Relaxed structures from a DFT study of CH3 adsorbed on Al/Ni-terminated NiAl(110) precovered with 3.7 (Cp) per nm²

They can include metastable forms and reference structures, such as a clean host or a free molecule. Learned potentials proposed many of the starting structures, and made any amorphous part.

A slab (Al56C31H33Ni56), relaxed in rev-vdW-DF2 with the first 56 atoms held:
176
Lattice="14.112 0 0 -4.704 11.6418 0 0 0 25" pbc="T T F"
Ni 0 0 6
Ni 7.056 0 6
Al 4.704 0.832 6
Al 11.76 0.832 6
Ni 2.352 1.663 6
Ni 9.408 1.663 6
Al 0 2.495 6
Al 7.056 2.495 6
Ni 4.704 3.326 6
Ni 11.76 3.326 6
Al 2.352 4.158 6
Al 9.408 4.158 6
Ni 0 4.989 6
Ni 7.056 4.989 6
Al -2.352 5.821 6
Al 4.704 5.821 6
Ni 2.352 6.652 6
Ni 9.408 6.652 6
Al 0 7.484 6
Al 7.056 7.484 6
Ni -2.352 8.316 6
Ni 4.704 8.316 6
Al 2.352 9.147 6
Al 9.408 9.147 6
Ni 0 9.979 6
Ni 7.056 9.979 6
Al -2.352 10.81 6
Al 4.704 10.81 6
Ni 3.528 0 8.037
Ni 10.584 0 8.037
Al 1.176 0.832 8.037
Al 8.232 0.832 8.037
Ni 5.88 1.663 8.037
Ni 12.936 1.663 8.037
Al 3.528 2.495 8.037
Al 10.584 2.495 8.037
Ni 1.176 3.326 8.037
Ni 8.232 3.326 8.037
Al -1.176 4.158 8.037
Al 5.88 4.158 8.037
Ni 3.528 4.989 8.037
Ni 10.584 4.989 8.037
Al 1.176 5.821 8.037
Al 8.232 5.821 8.037
Ni -1.176 6.652 8.037
Ni 5.88 6.652 8.037
Al 3.528 7.484 8.037
Al 10.584 7.484 8.037
Ni 1.176 8.316 8.037
Ni 8.232 8.316 8.037
Al -1.176 9.147 8.037
Al 5.88 9.147 8.037
Ni -3.528 9.979 8.037
Ni 3.528 9.979 8.037
Al 1.176 10.81 8.037
Al 8.232 10.81 8.037
Al 4.749 0.82 10.046
Al 11.753 0.795 10.039
Ni 9.406 1.616 10.049
Al 0.028 2.471 10.039
Al 7.061 2.462 10.042
Al 9.429 4.127 9.978
Al -2.341 5.795 10.031
Al 4.759 5.817 10.04
Ni 9.387 6.644 10.048
Al 0.031 7.448 10.044
Al 9.449 9.143 10.046
Al -2.357 10.775 10.045
Al 4.748 10.791 10.035
Ni 2.374 1.638 10.059
Ni 4.726 3.305 10.115
Ni 11.806 3.319 10.061
Al 2.348 4.115 10.055
Ni 7.088 4.977 10.09
Ni 2.379 6.625 10.063
Al 7.048 7.455 10.053
Ni -2.33 8.299 10.123
Ni 4.719 8.3 10.099
Al 2.349 9.096 10.053
Ni 0.022 9.952 10.098
Ni 7.085 9.963 10.074
Ni 2.361 11.605 10.066
Ni 9.419 11.608 10.07
Ni -0.014 4.927 10.166
Ni 12.945 1.625 11.881
Ni 8.304 3.31 11.877
Ni 10.548 4.929 11.883
Ni 3.602 4.973 11.871
Ni -1.174 6.62 11.922
Ni 8.257 8.303 11.89
Ni 3.572 9.946 11.875
Ni -1.151 11.614 11.879
Ni 5.929 1.658 12.031
Ni 1.138 3.268 12.02
Ni 1.168 8.242 12.034
Al 10.588 2.467 12.065
Ni 5.932 6.616 12.069
Al 10.589 7.381 12.122
Ni -3.483 9.924 12.084
Ni 5.887 11.604 12.051
Al 1.219 0.795 12.15
Al 8.243 0.782 12.161
Al 3.552 2.445 12.188
Al 5.956 4.138 12.191
Al 1.249 5.767 12.155
Al 8.289 5.758 12.239
Al 3.569 7.435 12.21
Al -1.143 9.133 12.175
Al 5.95 9.123 12.193
Al 1.225 10.764 12.201
Al 8.266 10.803 12.197
Al -1.247 4.126 12.439
H 10.173 0.083 13.93
H 5.933 1.974 13.867
H 0.904 3.441 13.861
H 0.867 8.293 13.884
C 6.482 1.006 14.008
C 1.65 2.624 14.032
H 5.825 6.839 14.007
C 1.643 7.497 14.026
C 6.285 10.985 14.092
H 3.381 3.963 14.246
C 6.485 5.958 14.154
C -2.906 9.6 14.245
C 10.3 8.494 14.275
H 9.222 8.622 14.309
C 3.021 2.943 14.362
H 3.311 8.894 14.403
H -3.19 10.635 14.403
H 12.619 0.784 14.526
C -1.56 3.974 14.469
C 7.87 6.063 14.531
H 8.414 7 14.535
C 11.045 7.308 14.543
C 2.975 7.861 14.462
C -1.595 9.073 14.535
H 0.009 11.392 14.458
C 1.095 11.47 14.492
C 7.81 0.967 14.57
H 8.51 1.803 14.55
H 11.515 3.633 14.627
C 6.025 4.69 14.643
H 0.407 5.696 14.623
C 1.359 6.221 14.635
H 5.068 9.172 14.633
C 6.029 9.675 14.642
C 7.563 11.399 14.61
C 1.336 1.415 14.73
H 4.98 4.413 14.721
H 10.643 6.309 14.693
C -1.716 7.682 14.721
H 0.353 0.96 14.79
H -0.732 9.666 14.827
H -0.895 3.246 14.963
H -1.461 4.934 14.999
H -0.911 7.024 15.025
C 3.484 1.976 15.289
C 7.089 4.077 15.345
C 8.214 4.903 15.268
C 3.429 6.871 15.365
C 1.969 10.789 15.371
C 3.191 11.473 15.408
C 2.463 1.041 15.495
C 2.45 5.875 15.461
C 7.104 9.339 15.487
C 8.035 10.395 15.476
H 9.193 4.689 15.696
H 4.463 1.961 15.764
H 7.036 3.122 15.861
H 4.376 6.885 15.903
H 1.731 9.885 15.93
H 4.063 11.187 15.995
H 2.502 4.987 16.087
H 7.189 8.422 16.067
H 8.96 10.43 16.051
H 2.525 0.173 16.15

A slab (Al56C31H33Ni56), relaxed in rev-vdW-DF2 with the first 56 atoms held:
176
Lattice="14.112 0 0 -4.704 11.6418 0 0 0 25" pbc="T T F"
Ni 0 0 6
Ni 7.056 0 6
Al 4.704 0.832 6
Al 11.76 0.832 6
Ni 2.352 1.663 6
Ni 9.408 1.663 6
Al 0 2.495 6
Al 7.056 2.495 6
Ni 4.704 3.326 6
Ni 11.76 3.326 6
Al 2.352 4.158 6
Al 9.408 4.158 6
Ni 0 4.989 6
Ni 7.056 4.989 6
Al -2.352 5.821 6
Al 4.704 5.821 6
Ni 2.352 6.652 6
Ni 9.408 6.652 6
Al 0 7.484 6
Al 7.056 7.484 6
Ni -2.352 8.316 6
Ni 4.704 8.316 6
Al 2.352 9.147 6
Al 9.408 9.147 6
Ni 0 9.979 6
Ni 7.056 9.979 6
Al -2.352 10.81 6
Al 4.704 10.81 6
Ni 3.528 0 8.037
Ni 10.584 0 8.037
Al 1.176 0.832 8.037
Al 8.232 0.832 8.037
Ni 5.88 1.663 8.037
Ni 12.936 1.663 8.037
Al 3.528 2.495 8.037
Al 10.584 2.495 8.037
Ni 1.176 3.326 8.037
Ni 8.232 3.326 8.037
Al -1.176 4.158 8.037
Al 5.88 4.158 8.037
Ni 3.528 4.989 8.037
Ni 10.584 4.989 8.037
Al 1.176 5.821 8.037
Al 8.232 5.821 8.037
Ni -1.176 6.652 8.037
Ni 5.88 6.652 8.037
Al 3.528 7.484 8.037
Al 10.584 7.484 8.037
Ni 1.176 8.316 8.037
Ni 8.232 8.316 8.037
Al -1.176 9.147 8.037
Al 5.88 9.147 8.037
Ni -3.528 9.979 8.037
Ni 3.528 9.979 8.037
Al 1.176 10.81 8.037
Al 8.232 10.81 8.037
Al 7.058 2.449 10.02
Al 0.049 2.48 10.03
Ni 11.767 3.272 10.043
Al 2.357 4.098 10.044
Al 9.451 4.136 10.044
Ni 0.049 4.98 10.035
Al 11.752 5.758 10.04
Al 0.029 7.459 10.043
Al 7.068 7.451 10.037
Al 2.354 9.089 10.048
Al 9.455 9.131 10.049
Al -2.349 10.747 10.034
Al 4.747 10.796 10.048
Al 4.746 0.806 10.05
Al 11.767 0.784 10.054
Ni 2.373 1.619 10.069
Ni 9.437 1.638 10.118
Ni 4.72 3.293 10.115
Ni 7.085 4.967 10.07
Al 4.755 5.808 10.06
Ni 2.381 6.62 10.066
Ni 9.431 6.632 10.093
Ni -2.349 8.255 10.088
Ni 4.73 8.291 10.115
Ni 0.027 9.942 10.108
Ni 7.073 9.956 10.078
Ni -4.666 11.62 10.061
Ni 2.372 11.603 10.063
Ni 13.005 1.624 11.876
Ni 8.219 3.274 11.866
Ni 3.54 4.932 11.878
Ni -1.167 6.563 11.89
Ni 8.265 8.296 11.895
Ni 3.556 9.927 11.88
Ni -1.164 11.564 11.875
Ni 5.928 1.657 12.025
Al -1.117 4.119 12.025
Ni 5.972 6.663 12.047
Ni 1.168 8.243 12.038
Ni 1.203 3.259 12.064
Ni 10.617 4.906 12.061
Ni -3.469 9.926 12.059
Al 8.295 10.784 12.135
Ni 5.914 11.589 12.079
Al 1.231 0.774 12.204
Al 8.24 0.762 12.154
Al 3.545 2.408 12.201
Al 10.651 2.45 12.189
Al 5.907 4.141 12.184
Al 8.266 5.749 12.172
Al 1.229 5.76 12.182
Al 3.561 7.417 12.206
Al 10.619 7.375 12.239
Al -1.174 9.051 12.168
Al 5.937 9.135 12.221
Al 1.224 10.748 12.194
H 5.825 1.922 13.834
H 1.054 3.471 13.946
H 0.823 8.335 13.883
C 6.397 0.966 13.99
C 10.697 3.549 13.969
H 10.609 4.663 14.041
H 6.076 7.01 13.958
C 1.55 7.495 14.022
H -3.42 10.243 13.981
C 1.676 2.553 14.087
C 6.504 5.99 14.072
C -2.953 9.246 14.126
H 9.869 0.015 14.201
C 6.048 11.018 14.214
H -0.077 11.341 14.333
H 4.588 4.945 14.369
C 5.67 4.867 14.434
H 9.312 8.076 14.413
C 1.007 11.409 14.413
H 9.836 3.172 14.54
H 11.629 3.284 14.494
H 0.123 5.842 14.545
C 2.883 7.748 14.519
C 10.397 8.072 14.467
H 3.312 8.748 14.489
H 12.335 0.89 14.563
C 7.68 0.951 14.637
H 0.07 1.079 14.584
C 1.124 1.331 14.613
C 3.034 2.62 14.57
H 3.624 3.528 14.565
C 1.142 6.228 14.58
C 5.989 9.618 14.59
C 7.344 11.484 14.601
H 8.366 1.797 14.658
C 7.793 5.737 14.661
H 8.62 6.436 14.715
H 5.071 9.049 14.712
C -1.645 9.06 14.684
H -0.885 9.829 14.77
C 7.217 9.283 15.193
C 8.054 10.416 15.183
C 6.419 4.013 15.276
C -2.89 7.226 15.252
C 1.836 10.736 15.343
C 2.097 0.725 15.438
C 3.254 1.512 15.418
C 7.712 4.537 15.398
C 2.173 5.776 15.433
C 3.225 6.703 15.408
C -1.635 7.831 15.38
C 3.033 11.449 15.468
H 7.462 8.313 15.622
H 9.066 10.458 15.581
H 10.931 6.266 15.677
H 6.055 3.106 15.755
H -0.791 7.434 15.938
H 1.583 9.82 15.877
H 4.167 1.312 15.976
H 8.516 4.109 15.993
H 2.145 4.862 16.025
H 4.148 6.635 15.981
H -2.737 11.447 16.007
H 3.869 11.174 16.109

A slab (Al56C31H33Ni56), relaxed in rev-vdW-DF2 with the first 56 atoms held:
176
Lattice="14.112 0 0 -4.704 11.6418 0 0 0 25" pbc="T T F"
Ni 0 0 6
Ni 7.056 0 6
Al 4.704 0.832 6
Al 11.76 0.832 6
Ni 2.352 1.663 6
Ni 9.408 1.663 6
Al 0 2.495 6
Al 7.056 2.495 6
Ni 4.704 3.326 6
Ni 11.76 3.326 6
Al 2.352 4.158 6
Al 9.408 4.158 6
Ni 0 4.989 6
Ni 7.056 4.989 6
Al -2.352 5.821 6
Al 4.704 5.821 6
Ni 2.352 6.652 6
Ni 9.408 6.652 6
Al 0 7.484 6
Al 7.056 7.484 6
Ni -2.352 8.316 6
Ni 4.704 8.316 6
Al 2.352 9.147 6
Al 9.408 9.147 6
Ni 0 9.979 6
Ni 7.056 9.979 6
Al -2.352 10.81 6
Al 4.704 10.81 6
Ni 3.528 0 8.037
Ni 10.584 0 8.037
Al 1.176 0.832 8.037
Al 8.232 0.832 8.037
Ni 5.88 1.663 8.037
Ni 12.936 1.663 8.037
Al 3.528 2.495 8.037
Al 10.584 2.495 8.037
Ni 1.176 3.326 8.037
Ni 8.232 3.326 8.037
Al -1.176 4.158 8.037
Al 5.88 4.158 8.037
Ni 3.528 4.989 8.037
Ni 10.584 4.989 8.037
Al 1.176 5.821 8.037
Al 8.232 5.821 8.037
Ni -1.176 6.652 8.037
Ni 5.88 6.652 8.037
Al 3.528 7.484 8.037
Al 10.584 7.484 8.037
Ni 1.176 8.316 8.037
Ni 8.232 8.316 8.037
Al -1.176 9.147 8.037
Al 5.88 9.147 8.037
Ni -3.528 9.979 8.037
Ni 3.528 9.979 8.037
Al 1.176 10.81 8.037
Al 8.232 10.81 8.037
Al 4.751 0.817 10.047
Al 11.754 0.793 10.038
Ni 9.409 1.618 10.044
Al 0.027 2.469 10.042
Al 7.063 2.461 10.04
Al 9.43 4.127 9.982
Al 4.762 5.817 10.041
Al 11.77 5.791 10.028
Ni 9.39 6.645 10.047
Al 0.033 7.445 10.044
Al 9.451 9.141 10.046
Al -2.354 10.77 10.042
Al 4.75 10.793 10.039
Ni 2.374 1.635 10.058
Ni 4.729 3.304 10.114
Ni 11.806 3.315 10.065
Al 2.35 4.113 10.053
Ni 7.09 4.974 10.093
Ni 2.383 6.624 10.063
Al 7.051 7.454 10.054
Ni -2.33 8.293 10.112
Ni 4.725 8.303 10.101
Al 2.353 9.095 10.053
Ni 0.025 9.947 10.102
Ni 7.081 9.96 10.074
Ni -4.688 11.609 10.063
Ni 2.364 11.603 10.066
Ni -0.013 4.924 10.171
Ni 12.943 1.615 11.884
Ni 8.303 3.304 11.879
Ni 10.555 4.93 11.886
Ni 3.604 4.968 11.868
Ni -1.177 6.61 11.916
Ni 8.259 8.302 11.894
Ni 3.574 9.944 11.878
Ni -1.153 11.603 11.876
Ni 5.934 1.658 12.03
Ni 1.145 3.266 12.016
Ni 1.173 8.24 12.033
Al 10.585 2.463 12.069
Ni 5.941 6.617 12.07
Al 10.594 7.379 12.132
Ni -3.471 9.92 12.079
Ni 5.9 11.597 12.06
Al 1.222 0.792 12.153
Al 8.246 0.781 12.153
Al 3.553 2.438 12.183
Al 5.955 4.137 12.197
Al 1.254 5.764 12.159
Al 8.295 5.754 12.237
Al 3.575 7.432 12.21
Al -1.144 9.117 12.175
Al 5.952 9.124 12.213
Al 1.227 10.759 12.202
Al 8.279 10.797 12.173
Al -1.245 4.119 12.437
H 0.931 3.445 13.838
H 5.92 1.967 13.867
H 0.872 8.29 13.878
H 10.085 0.068 14.002
C 6.461 0.994 14.009
C 1.658 2.604 14.006
H 5.853 6.85 14.02
C 1.641 7.486 14.016
C 6.224 11.009 14.139
C 6.5 5.96 14.162
C -2.902 9.577 14.237
H 3.412 3.904 14.261
C 10.31 8.466 14.293
H 9.231 8.591 14.312
C 3.027 2.893 14.369
H 3.325 8.857 14.426
H -3.195 10.614 14.373
H -0.032 11.399 14.423
C -1.544 3.958 14.467
C 7.887 6.037 14.535
H 8.455 6.959 14.538
C 2.972 7.829 14.472
C 1.054 11.458 14.466
H 12.535 0.842 14.553
C 7.777 0.936 14.592
H 8.492 1.76 14.582
H 11.539 3.593 14.629
C 6.019 4.695 14.64
H 0.372 5.701 14.582
C 1.337 6.203 14.602
C 11.059 7.295 14.605
C -1.592 9.066 14.557
C 6.03 9.669 14.647
C 7.495 11.453 14.639
H 0.305 0.972 14.737
C 1.302 1.402 14.698
H 4.969 4.443 14.726
H 5.082 9.141 14.666
H 10.662 6.294 14.759
C -1.708 7.682 14.786
H -0.733 9.673 14.833
H -0.861 3.251 14.964
H -1.472 4.925 14.991
H -0.901 7.035 15.109
C 3.446 1.921 15.311
C 7.075 4.058 15.334
C 8.214 4.863 15.259
C 2.415 5.835 15.437
C 3.405 6.822 15.366
C 7.142 9.345 15.447
C 8.036 10.434 15.444
C 1.908 10.758 15.352
C 3.135 11.431 15.416
C 2.401 1.008 15.494
H 9.192 4.628 15.678
H 4.412 1.889 15.811
H 7.006 3.101 15.845
H 4.346 6.818 15.915
H 1.653 9.85 15.896
H 7.275 8.414 15.998
H 8.98 10.48 15.985
H 3.994 11.13 16.012
H 2.449 4.939 16.054
H 2.428 0.143 16.155

A slab (Al56C31H33Ni56), relaxed in rev-vdW-DF2 with the first 56 atoms held:
176
Lattice="14.112 0 0 -4.704 11.6418 0 0 0 25" pbc="T T F"
Ni 0 0 6
Ni 7.056 0 6
Al 4.704 0.832 6
Al 11.76 0.832 6
Ni 2.352 1.663 6
Ni 9.408 1.663 6
Al 0 2.495 6
Al 7.056 2.495 6
Ni 4.704 3.326 6
Ni 11.76 3.326 6
Al 2.352 4.158 6
Al 9.408 4.158 6
Ni 0 4.989 6
Ni 7.056 4.989 6
Al -2.352 5.821 6
Al 4.704 5.821 6
Ni 2.352 6.652 6
Ni 9.408 6.652 6
Al 0 7.484 6
Al 7.056 7.484 6
Ni -2.352 8.316 6
Ni 4.704 8.316 6
Al 2.352 9.147 6
Al 9.408 9.147 6
Ni 0 9.979 6
Ni 7.056 9.979 6
Al -2.352 10.81 6
Al 4.704 10.81 6
Ni 3.528 0 8.037
Ni 10.584 0 8.037
Al 1.176 0.832 8.037
Al 8.232 0.832 8.037
Ni 5.88 1.663 8.037
Ni 12.936 1.663 8.037
Al 3.528 2.495 8.037
Al 10.584 2.495 8.037
Ni 1.176 3.326 8.037
Ni 8.232 3.326 8.037
Al -1.176 4.158 8.037
Al 5.88 4.158 8.037
Ni 3.528 4.989 8.037
Ni 10.584 4.989 8.037
Al 1.176 5.821 8.037
Al 8.232 5.821 8.037
Ni -1.176 6.652 8.037
Ni 5.88 6.652 8.037
Al 3.528 7.484 8.037
Al 10.584 7.484 8.037
Ni 1.176 8.316 8.037
Ni 8.232 8.316 8.037
Al -1.176 9.147 8.037
Al 5.88 9.147 8.037
Ni -3.528 9.979 8.037
Ni 3.528 9.979 8.037
Al 1.176 10.81 8.037
Al 8.232 10.81 8.037
Al 4.752 0.826 10.028
Al 11.764 0.783 10.038
Ni 2.344 1.625 10.05
Ni 9.39 1.605 10.044
Al 7.058 2.453 10.045
Ni 4.748 3.343 10.028
Ni 11.816 3.303 10.04
Al 9.46 4.136 10.043
Al 4.747 5.819 10.049
Al 11.761 5.775 10.04
Al 7.052 7.436 10.043
Al 0.036 7.465 10.031
Al -2.346 10.772 10.037
Al 4.746 10.783 10.043
Al 0.044 2.482 10.076
Al 2.332 4.113 10.055
Ni 0.008 4.958 10.149
Ni 7.093 4.964 10.083
Ni 2.363 6.615 10.088
Ni 9.42 6.615 10.121
Ni -2.341 8.281 10.072
Ni 4.715 8.292 10.111
Al 2.347 9.094 10.052
Al 9.452 9.129 10.054
Ni 7.084 9.949 10.072
Ni 0.028 9.95 10.082
Ni -4.682 11.607 10.107
Ni 2.366 11.606 10.067
Ni 12.953 1.606 11.899
Ni 8.275 3.274 11.883
Ni 3.55 4.962 11.881
Ni -1.148 6.643 11.872
Ni 8.245 8.261 11.878
Ni 3.549 9.943 11.881
Ni -1.139 11.636 11.871
Al 10.594 2.43 12.013
Al 3.586 2.488 11.979
Ni 1.141 8.274 12.05
Ni -3.481 10.001 12.04
Ni 5.898 11.593 12.046
Ni 5.912 1.643 12.051
Ni 10.638 4.944 12.05
Ni 5.916 6.609 12.064
Al 1.214 0.836 12.234
Al 8.248 0.762 12.198
Ni 1.199 3.273 12.169
Al -1.176 4.075 12.23
Al 5.913 4.131 12.182
Al 8.28 5.725 12.227
Al 1.219 5.771 12.224
Al 3.543 7.439 12.21
Al 10.61 7.449 12.201
Al -1.184 9.117 12.159
Al 5.933 9.102 12.204
Al 1.206 10.78 12.192
Al 8.258 10.752 12.211
H 10.368 0.122 13.913
H 5.936 2.017 13.901
C 11.745 4.494 13.934
H 0.799 8.425 13.926
H -3.521 10.287 13.885
H 10.688 4.865 13.994
H 5.793 6.812 13.959
C -2.968 9.319 14.016
C 6.497 1.063 14.055
C 6.362 5.862 14.097
C 1.536 7.598 14.054
C 6.367 10.905 14.05
H 2.398 3.555 14.211
H 2.988 0.97 14.338
C 1.625 2.783 14.274
H 9.354 8.094 14.383
C 10.44 8.123 14.427
H 3.286 8.869 14.441
H 12.933 0.417 14.489
C 7.859 1.045 14.542
C 2.002 1.387 14.547
H 8.525 1.909 14.506
H 11.756 3.534 14.475
H -1.788 5.244 14.49
C 7.735 5.84 14.542
C 2.889 7.859 14.477
C 7.711 11.102 14.53
H 4.681 4.463 14.585
C 5.754 4.655 14.598
H 0.148 5.951 14.642
C 1.169 6.326 14.617
H 8.373 6.716 14.57
C -1.678 9.256 14.644
H 4.902 9.303 14.588
C 5.934 9.63 14.566
H 0.069 11.435 14.612
C 1.147 11.551 14.616
H -0.955 10.063 14.666
C 0.459 3.019 15.085
H -0.061 3.967 15.168
C 7.925 4.677 15.324
C 3.294 6.803 15.328
C -2.845 7.417 15.335
C 6.718 3.97 15.374
C 2.252 5.871 15.407
C -1.628 8.098 15.45
C 6.963 9.115 15.386
C 8.037 10.011 15.371
C 3.288 11.575 15.406
C 1.096 0.865 15.475
C 2.067 10.888 15.455
C 0.139 1.865 15.788
H 8.855 4.387 15.812
H 4.252 6.726 15.838
H 6.547 3.046 15.921
H 10.991 6.507 15.865
H 6.919 8.181 15.944
H 8.967 9.89 15.921
H -3.566 11.506 15.901
H 2.263 4.955 15.995
H 1.858 9.999 16.049
H 4.188 11.309 15.957
H -0.784 7.799 16.068
H 13.407 1.742 16.465
